[rVV10] TiVP2Te6 (C2): electronic DOS in a window of about ±0.4 eV centered on the Fermi energy = 0.580 states/eV per atom, DOS spin polarization near EF = 14.70 %, max. atomic spin moment ms = 1.886 μB